Compound  Space group  System  Functional  Remark  Formation energy [eV]
Sn4HfS6Se4  P3m1, trigonal  neutral sulfur vacancy (VS) (site 4 of 6), 45-atom cell, from the pure elements  rVV10  -  1.22
lithium zinc orthogermanate (Li2ZnGeO4)  Pmn21, orthorhombic  neutral germanium vacancy (VGe), 32-atom cell, from the pure elements  r²SCAN+D3(BJ)  -  11.62
AuLaS2  Pbcm, orthorhombic  neutral copper interstitial (Cu_i), 32-atom cell, from the pure elements  r²SCAN+D3(BJ)-ATM  -  1.59
Z phase (CrNbN)  -  neutral nitrogen vacancy (VN), 24-atom cell, from the pure elements  AM05  doubtful: it includes the strain energy of another functional's geometry  3.15
Ti3Co4Ni2Al3  P4mm  neutral Ti-on-Ni antisite (13-fold site), 48-atom cell, from the pure elements  DFT-PBEsol  -  1.12
Pt14RhW  P4/mmm, tetragonal  neutral antisite tungsten on the platinum sublattice (WPt) (site 2 of 5), 32-atom cell, from the pure elements  rMS-RPBEl  doubtful: it includes the strain energy of another functional's geometry  -0.29
LuKO2  R-3m, rhombohedral  neutral oxygen vacancy (VO), 28-atom cell, from the pure elements  DFT-PBEsol  -  6.66
Ga2In3Sc3N8  C2/m, monoclinic  neutral nitrogen vacancy (VN) (site 1 of 5), 48-atom cell, from the pure elements  N12  doubtful: it includes the strain energy of another functional's geometry  1.68
BaSn2F5I  Pmma  neutral Ba vacancy, 36-atom cell, from the pure elements  AM05  doubtful: it includes the strain energy of another functional's geometry  9.57
Al2NbTi  P4/mmm, tetragonal  neutral aluminum vacancy (VAl), 32-atom cell, from the pure elements  DFT-PBEsol  -  2.84
Mo2TlO2Cl7  P-1, triclinic  neutral molybdenum self-interstitial (Mo_i), 24-atom cell, from the pure elements  DFT-PBEsol  -  1.30
AlCu3Ti4  P4mm, tetragonal  neutral titanium vacancy (VTi) (site 4 of 4), 32-atom cell, from the pure elements  MACE-MPA-0 (machine-learned potential)  -  2.31
Nb4VN5  P-6m2  neutral N vacancy (site 1 of 3), 40-atom cell, from the pure elements  MACE-MPA-0 (machine-learned potential)  -  3.09
WNbTa2C3  R3m, rhombohedral  neutral antisite tantalum on the tungsten sublattice (TaW), 28-atom cell, from the pure elements  vdW-DF-C09  doubtful: it includes the strain energy of another functional's geometry  -1.04
CdSnAsSb  I212121  neutral Sb interstitial, 32-atom cell, from the pure elements  N12  doubtful: it includes the strain energy of another functional's geometry  2.18
Mo3TiS7Se  Pm, monoclinic  neutral sulfur vacancy (VS) (site 4 of 7), 24-atom cell, from the pure elements  TM  doubtful: it includes the strain energy of another functional's geometry  2.05
HfYSb  P4/nmm, tetragonal  neutral hafnium vacancy (VHf), 24-atom cell, from the pure elements  hybrid DFT (HSE06)  doubtful: it includes the strain energy of another functional's geometry  1.27
RhSc2GeSi  C2/m, monoclinic  neutral scandium vacancy (VSc) (6-fold site), 30-atom cell, from the pure elements  r²SCAN+SOC  doubtful: it includes the strain energy of another functional's geometry  3.21
Al4CuTi  I4/mmm, tetragonal  neutral copper vacancy (VCu), 24-atom cell, from the pure elements  DFT-PBEsol  -  1.61
GaPt3Sr4  Pmm2, orthorhombic  neutral antisite gallium on the platinum sublattice (GaPt) (next to 2 Ga), 32-atom cell, from the pure elements  r²SCAN+SOC  doubtful: it includes the strain energy of another functional's geometry  1.12
Ga3CaBa3  P63/mmc, hexagonal  neutral calcium vacancy (VCa), 42-atom cell, from the pure elements  rev-vdW-DF2  doubtful: it includes the strain energy of another functional's geometry  0.64
NbZr4HfN6  P3m1, trigonal  neutral nitrogen vacancy (VN) (site 1 of 6), 36-atom cell, from the pure elements  DFT-PBEsol  -  3.44
Rh7Ru5  P2/m, monoclinic  neutral rhodium vacancy (VRh) (next to 10 Rh and 2 Ru), 24-atom cell, Ru-rich  hybrid DFT (HSE06)  doubtful: it includes the strain energy of another functional's geometry  2.55
ZrSi2-type hafnium digermanide  -  neutral antisite germanium on the hafnium sublattice (GeHf), 30-atom cell, Hf-rich  PET-OMAD-S (machine-learned potential)  -  4.21